First-principles data

Task: estimate the r²SCAN + spin-orbit coupling result for TiFe2Zn (P4/mmm).
Answer: orbital magnetic moment of titanium with spins along c -0.021 Bohr magnetons, orbital magnetic moment of iron with spins along c 0.052 Bohr magnetons and iron orbital moment m$_{orb}$ for S ∥ a 0.047 Bohr magnetons

Task: estimate the r²SCAN + spin-orbit coupling result for Sc6CoIr5 (Cmmm).
Answer: magnetic anisotropy energy density 0.20 MJ/m³ and magneto-crystalline anisotropy energy E$_{MCA}$ 0.24 meV per magnetic atom

Q: What does r²SCAN+rVV10 give for HgNpO$_2$(TeO$_3$)$_2$ (C2/m)?
A: The EFG tensor eigenvalue V$_{zz}$ for Hg is -51.5 ×10²¹ V/m², the quadrupole asymmetry parameter for mercury is 0.22, the absolute value of eQV_zz/h at the mercury nucleus is 482 MHz and the highest pure quadrupole resonance frequency of mercury is 243 MHz.

Task: estimate the r²SCAN+rVV10 result for the Mössbauer signal from 197Au nuclei in Rb$_4$AgAuP$_2$ (C2/m).
Answer: Mössbauer quadrupole splitting of gold -6.19 mm/s, EFG tensor eigenvalue V$_{zz}$ for Au -58.2 ×10²¹ V/m² and quadrupole asymmetry parameter for gold 0.09

Q: What does r²SCAN with HSE06 band edges give for Mn on Zn's site in Ba2ZnSi2O7 (C2/c) (in the growth that favours it most) (remark: further charges may be stable)?
A: The formation energy at the VBM for charge state 0 is 0.08 eV.

Task: estimate the r²SCAN + spin-orbit coupling result for CoNiPd2 (P4/mmm).
Answer: orbital magnetic moment of palladium with spins along c 0.040 Bohr magnetons and palladium orbital moment m$_{orb}$ for S ∥ a 0.032 Bohr magnetons

Task: estimate the r²SCAN + spin-orbit coupling result for BaCoGa (P4/nmm).
Answer: magnetic anisotropy energy density -0.18 MJ/m³, magneto-crystalline anisotropy energy E$_{MCA}$ -0.097 meV per magnetic atom and spin contribution to the magnetization 0.05 T

Task: estimate the r²SCAN with HSE06's shift result for amorphous Sb35Te65 (remark: a learned potential made the glass; this method failed a lab check: Tauc gap, between like materials).
Answer: calculated optical band gap E$_g$ from the Tauc plot 0.652 eV

Q: What does r²SCAN + spin-orbit coupling give for Ni$_2$FeAl (I4/mmm)?
A: The magnetic anisotropy energy density is -0.28 MJ/m³ and the magneto-crystalline anisotropy energy E$_{MCA}$ is -0.027 meV per magnetic atom.

Task: estimate the r²SCAN + spin-orbit coupling result for Co$_3$Ru (P6$_3$/mmc).
Answer: orbital magnetic moment of ruthenium with spins along c 0.024 Bohr magnetons and ruthenium orbital moment m$_{orb}$ for S ∥ a 0.031 Bohr magnetons

Q: What does r2SCAN give for the Mössbauer signal from 193Ir nuclei in IrZnGe$_2$ (Cmcm)?
A: The Mössbauer quadrupole splitting of iridium is 1.58 mm/s, the EFG tensor eigenvalue V$_{zz}$ for Ir is 9.29 ×10²¹ V/m² and the quadrupole asymmetry parameter for iridium is 0.80.

Task: estimate the r²SCAN + spin-orbit coupling result for conduction electrons in Ga$_4$SnS$_7$ (Pc).
Answer: peak τ-scaled power factor σS²/τ at 300 K 6.3 ×10¹⁰ W/(m K² s)

Q: What does r2SCAN give for FeGaAl (Pmmm)?
A: The EFG tensor eigenvalue V$_{zz}$ for Fe is -0.95 ×10²¹ V/m² and the quadrupole asymmetry parameter for iron is 0.77.

Q: What does r2SCAN give for ordered Sn$_{0.25}$Ge$_{0.25}$Si$_{0.5}$ (I$\bar{4}$2d) (remark: signs depend on the cell's orientation)?
A: The electro-optic coefficient r$_{41}$ is -0.15 pm/V.

Q: What does r²SCAN with HSE06 band edges give for Si on Mg's site in wadsleyite (Mg2SiO4) (Imma) (site 8g at 0.25 0.63 0.25, in the growth that favours it most) (remark: further charges may be stable)?
A: The defect formation energy E^f for a mid-gap Fermi level is 1.13 eV.

Q: What does r²SCAN+rVV10 give for CsAuI$_2$Cl$_2$ (P2$_1$/c)?
A: The EFG tensor eigenvalue V$_{zz}$ for Au is 10.1 ×10²¹ V/m² and the quadrupole asymmetry parameter for gold is 0.49.

Q: What does r2SCAN give for AgMgAsO$_4$ (I$\bar{4}$)?
A: The rms vibrational amplitude of oxygen in the c direction at 298 K is 0.139 Å and the rms displacement of O perpendicular to c at 298 K is 0.118 Å.

Task: estimate the r2SCAN result for Zn4MnS5 (P3m1).
Answer: rms vibrational amplitude of zinc in the c direction at 298 K 0.105 Å, rms displacement of Zn perpendicular to c at 298 K 0.104 Å, rms vibrational amplitude of manganese in the c direction at 298 K 0.105 Å, rms displacement of Mn perpendicular to c at 298 K 0.116 Å, rms vibrational amplitude of sulfur in the c direction at 298 K 0.093 Å and rms displacement of S perpendicular to c at 298 K 0.097 Å

Task: estimate the r2SCAN result for Zr$_4$FeRu$_3$ (P4/mmm).
Answer: mean spins by Hirshfeld partitioning (Fe) 1.33 μB

Task: estimate the HSE06 result for Ti$_4$GeSe$_8$ (R$\bar{3}$m).
Answer: calculated bandgap energy 0.2 eV

Task: estimate the HSE06 + spin-orbit coupling result for Ba$_2$Sb$_2$O$_2$Se$_3$ (C2/m).
Answer: intrinsic thermopower at 900 K with a scattering rate proportional to the density of states 85 uV/K

Q: What does r²SCAN+rVV10 give for the Mössbauer signal from 189Os nuclei in CaOsBr$_6$ (C2/m)?
A: The signed quadrupole coupling constant (QCC) of Os is -25.96 mm/s, the EFG tensor eigenvalue V$_{zz}$ for Os is -36.4 ×10²¹ V/m² and the quadrupole asymmetry parameter for osmium is 0.06.

Q: What does r2SCAN give for HfCoNiPt (Pmmm)?
A: The EFG tensor eigenvalue V$_{zz}$ for Hf is 6.02 ×10²¹ V/m², the absolute value of eQV_zz/h at the hafnium nucleus is 490 MHz and the highest pure quadrupole resonance frequency of hafnium is 105 MHz.

Q: What does r²SCAN+rVV10 with HSE06 band edges give for interstitial Ba in LiBaAs (P-6m2) (remark: further charges may be stable)?
A: The number of singly occupied orbitals in the 0 charge state is 0.00.